## otherwise H-covered Si(111), band of the scissor of SiH2 bonded to Cl and Si (one mode per cell) at the reacting site after the step SiH2Cl2(g) → SiH2Cl* + Cl* (at two neighbouring top atoms (bare Si and bare Si)), 1.2 nm² cell
r2SCAN+rVV10 results
remark: not checked against measurements; the product may have lower forms
out-of-plane IR intensity per cell: 12 km/mol

## GaAlAs2 (space group P-4m2) with 6.25% of the As atoms replaced by C (1.4×10²¹ cm⁻³), neutral dopants arranged periodically in an ordered alloy, fixed undoped r2SCAN cell, without spin-orbit interaction
TASK on r2SCAN geometries results
remark: the same calculation in HSE06 missed its lab check
m*_opt (holes): 0.518 m_e
ħω_p: 1.91 eV

## SiO2 on diamond(111), Si atom (bonded to 4 O at 1.60 to 1.61 Å; 1.3 Å into the amorphous SiO2 from the interface) in a stack
r2SCAN ΔSCF on HSE06 geometries results
remark: atoms' shifts narrowly missed their lab check; one small model of the interface; the frozen core made Si's shifts 12% too large in test molecules
EB − ⟨EB⟩ for Si 2p (average taken inside the amorphous SiO2): -1.66 eV

## bilayer of GaSe-type In2SeTe (Se-In-In-Te from the bottom) on GaSe-type In2SeTe (Te-In-In-Se from the bottom) sliding from AbbA BaaB to AbbA CbbC stacking, anion positions in capital letters, lowest atomic plane first
r2SCAN+rVV10 results
remark: not checked against measurements
lattice constant set equal to that of the freestanding monolayer: 4.154 angstrom
magnitude of the electrostatic potential step across a lone GaSe-type In2SeTe layer on this lattice: 0.290 V
interlayer binding energy (in AbbA CbbC stacking): 15.07 meV/Å²
barrier to interlayer sliding starting from AbbA CbbC stacking: 26.72 meV per unit cell
sliding barrier per area (out of AbbA CbbC stacking): 1.788 meV/Å²
ΔEs per unit cell, starting from AbbA BaaB stacking: 22.74 meV per unit cell

## Ir (Fm-3m), cleavage through a sheet of Mn on Ir sites in the (111) plane, 3.91 Mn per nm² or 1 per 4 primitive cells of the plane, neutral cell, cut between atomic planes 2.22 Å apart, with Mn on the relaxed surface after cleaving
r²SCAN results
partial charge on manganese from Bader analysis: 0.99 e
nearest Mn–Ir separation: 2.725 angstrom
Mn height above the topmost host atom: 0.20 angstrom
Mn magnetic moment: 3.86 Bohr magnetons

## gas-phase reaction Hf(MeCp)2(CH3)2 + cyclo[CH2SiH2CH2SiH2] → Hf(CH2SiH2CH2SiH2(cyclo[CHCHCHCHC(CH3)]))(MeCp)(CH3)2, second reactant: a molecular model of a carbosilane ring of two Si; surface modeled: a low-k organosilicate
transition-state theory with Eckart tunneling on PBE0-D3(BJ)//ωB97X-D3(BJ) results
remark: not checked against measurements; another of the model's groups binds in the highest saddle, which may lie too low; part of the path wasn't followed, so the barrier may be higher
log₁₀ of the second-order rate constant (cm³ molecule⁻¹ s⁻¹) in the infinite-pressure limit at 100 °C: -44.5
log₁₀ of the second-order rate constant (cm³ molecule⁻¹ s⁻¹) in the infinite-pressure limit at 200 °C: -38.6
log₁₀ of the second-order rate constant (cm³ molecule⁻¹ s⁻¹) in the infinite-pressure limit at 300 °C: -34.6
log₁₀ of the second-order rate constant (cm³ molecule⁻¹ s⁻¹) in the infinite-pressure limit at 400 °C: -31.8

## PtAl2 (platinum dialuminide) (Fm-3m, #225), freestanding (110) thin film (t = 2.92 nm), thickness of 14 atomic planes
RPBE on rescaled r2SCAN geometries results
remark: this method missed its lab check on elements' work functions
work function Φ: 4.41 eV

## In at an Nb site in a-Ni60Nb40, averaged over the different sites
r²SCAN results
remark: not checked against measurements; a learned potential made the glass; only 2 sites gave a value; sites were chosen for an easy hop of the host's atom
binding energy with an adjacent niobium vacancy, positive when binding is favorable: 0.06 eV
barrier to jump into a neighbouring Nb vacancy: 0.40 eV

## rutile tin dioxide (P4_2/mnm, #136), Zn(Sn)-Sb(Sn) complex, charge +1, spin 1, about C1 symmetry, nucleus: Sn with 6 O at 2.02 to 2.17 Å, 4.92 Å from the atom with the most spin
r2SCAN on HSE06 geometries results
remark: the isotropic part lacks core polarization
isotropic ¹¹⁹Sn hyperfine coupling constant A_iso: 88.7 MHz
anisotropic ¹¹⁹Sn hyperfine coupling constant b (A∥ = a + 2b): 2.79 MHz

## Al(CH3)3 adsorbed on Al-terminated γ-TiAl(110) precovered with 3.7 CH3CH(CH3)O per nm², surface cell area 1.37 nm²
r2SCAN+rVV10//rev-vdW-DF2 results
remark: the search may have missed a lower arrangement of the layer; the slab's lower magnetic state isn't used; a rough estimate, and no saddle
adlayer penetration energy, referenced to the gas-phase molecule: -0.02 eV

## wurtzite AlN (P63mc), Hf on Al's site next to Ti on Al's site, charge +1, spin 1/2, about Cs symmetry, nucleus: Al with 4 N at 1.87 to 1.91 Å, 2.96 Å from the atom with the most spin, mean of 2 alike
r2SCAN on HSE06 geometries results
quadrupole coupling constant CQ(²⁷Al): 3.65 MHz
Voronoi atomic spin population ρ: 0.003 electrons

## hydroxylated wurtzite ZnO(0001) with 5.6×10¹⁴ cm⁻² bridging OH groups, reaction O-Sn(iPr)(NMe2)2* + H2O → O-Sn(iPr)(NMe2)(OH)* + HNMe2 (co-reactant's ligand exchange; following O-H* + Sn(iPr)(NMe2)3 → O-Sn(iPr)(NMe2)2* + HNMe2; the grafted Sn is bonded to one O and one OH of the surface), 1.08 nm² surface cell
ωB97M-V//r2SCAN+rVV10 results
remark: r2SCAN+rVV10 missed its lab check on barriers; a higher saddle may lie on the way; a lower path may exist; the barrier may be largely the molecule's release from another site; the polar slab has an unscreened field
barrier height referenced to the adsorbed state: 1.12 eV
ETS − E(separated reactants): 0.07 eV
reverse activation barrier measured from the adsorbed final state: 1.08 eV

## beta-gallium oxide (C2/m, #12), Te(O) defect, charge +1, spin 1/2, on the O site with 3 Ga at a mean 1.91 Å, about Cs symmetry, nucleus: O with 3 Ga at 1.87 to 1.97 Å, 2.74 Å from the atom with the most spin, mean of 2 alike
HSE results
remark: this charge is never the stable one
¹⁷O isotropic hyperfine coupling constant: -51.8 MHz
anisotropic ¹⁷O hyperfine coupling constant b (A∥ = a + 2b): -15.6 MHz
¹⁷O CQ: 4.92 MHz
EFG asymmetry (Vxx − Vyy)/Vzz: 0.47
Voronoi atomic spin population ρ: 0.099 electrons
PAW-sphere s spin population of the atom: 0.006 electrons

## Ga3AlP4 (P-43m), Re on Al's site, an ordered alloy
r²SCAN results
d_min(Re–P), q = +2: 2.31 angstrom
Re off-site displacement, q = +2: 0.01 angstrom
d_min(Re–P), q = +1: 2.31 angstrom
Re off-site displacement, q = +1: 0.01 angstrom
d_min(Re–P), q = 0: 2.30 angstrom
Re off-site displacement, q = 0: 0.01 angstrom

## GaAl7N8 (Cm, #8), Ir(Al) defect, ordered compound, not a random alloy, Wyckoff site 4b, 4 × N at d_avg = 1.89 Å
G0W0@r2SCAN + r2SCAN relaxation energies results
remark: spin-orbit coupling matters here, and is left out; less sure for a partly filled d or f shell; the host's gap may be too narrow; not converged with the cell's size; not checked against measurements
trap level Et − Ev (+2/+1): 1.73 eV

## the reaction H2* + Cl* → HCl* + H* on Al/Co-terminated CoAl(110) precovered with 7.7 Cl per nm², 0.91 nm² cell
optB88-vdW//rev-vdW-DF2 results
remark: the same calculation in rev-vdW-DF2 missed its lab check on clean surfaces' barriers; DFT didn't follow the whole path; the clean surface's value is doubtful; it binds differently on the clean surface
ΔΔE_TS (covered − clean, each vs. gas phase): -0.01 eV

## amorphous phase of In-Ga-Zn-O with 4:1:1 cation stoichiometry, Ga atom (bonded to 4 O; 3.92 Å from the defect) at interstitial H (charge -1; as H on metal; nearest metals Zn at 1.8 Å, In at 1.8 Å, Zn at 3.2 Å, Ga at 3.4 Å and Ga at 3.7 Å)
r²SCAN results
remark: such values missed their lab check; a learned potential made the glass; usually not the lowest form at this charge; includes a lasting rearrangement of the glass
⁷¹Ga quadrupolar coupling constant C_Q: 22.3 MHz
electric-field-gradient (EFG) asymmetry η: 0.44

## H-terminated diamond(111), one H per top-layer C atom, etch step (*C)3CH + HF(g) → (*C)2CHF + *CH (HF breaking the C-C back bond), 0.88 nm² surface cell
r2SCAN+rVV10 results
change in the slab's outward dipole per simulation cell on going from the unreacted surface to the saddle point: -0.35 e Å
change in outward dipole moment per cell from the initial surface to the adsorbed products: -0.12 e Å

## transition state for the gas-phase ligand-exchange reaction In(CH3)3 + SnCl4 → In(CH3)2Cl + Sn(CH3)Cl3, on the singlet surface
ωB97X-D3(BJ) results
imaginary frequency magnitude: 98 cm⁻¹
Hirshfeld fragment charge (first reactant): -0.04 e

## 4H-SiC (P63mc), Cl on C's site next to P on C's site, 4H polytype, charge -1, spin 1/2, on the hexagonal site of C and the quasi-cubic site of C, about C1 symmetry, nucleus: Si with 4 C at 1.88 to 1.89 Å, 2.68 Å from the atom with the most spin
r2SCAN on HSE06 geometries results
remark: probably depends on the cell's size
Voronoi atomic spin population ρ: 0.057 electrons

## Nd-doped polar orthorhombic ZrO2 (Pca2₁) with Nd on 6.25% of cation sites and charge-compensating vacancies on 1.56% of O sites, (111) film, -2% biaxial strain, Zr30Nd2O63 SQS cell, homogeneous polarization switching with polar and spacer layers interchanged
HSE06 on r2SCAN+rVV10 geometries results
remark: not checked against measurements
polarization switching barrier: 36.0 meV per formula unit

## amorphous Ga-Zn mixed oxide with a molar Ga-to-Zn ratio of 1:1, Ga atom (bonded to 4 O; 2.25 Å from the defect) at an O vacancy (charge +2; the missing O was bonded to 3 Ga; nearest metals Ga at 1.8 Å, Ga at 1.8 Å, Ga at 2.3 Å, Zn at 3.3 Å and Zn at 3.4 Å)
HSE06 on r2SCAN geometries results
remark: such values missed their lab check; a learned potential made the glass; includes a lasting rearrangement of the glass
⁷¹Ga quadrupolar coupling constant C_Q: 15.8 MHz

## Pd3Be (Cmcm, #63)
TASK results
remark: not checked against measurements
ρλ along the a axis at constant λ: 9.75 ×10⁻¹⁶ Ω m²
product of bulk resistivity and electron mean free path for current along b, with constant mean free path: 12.4 ×10⁻¹⁶ Ω m²
ρ₀λ product along c (constant mean free path approximation): 14.7 ×10⁻¹⁶ Ω m²
(ρ₀λ)_avg, average over transport directions, constant mean free path: 11.9 ×10⁻¹⁶ Ω m²

## m-hafnium oxide, V(O)-Sc(Hf) complex, charge 0, spin 1/2, on the O site with 3 Hf at a mean 2.08 Å, about C1 symmetry, nucleus: Hf with 6 O at 2.04 to 2.22 Å, 3.43 Å from the atom with the most spin
r2SCAN on HSE06 geometries results
Voronoi atomic spin population ρ: 0.207 electrons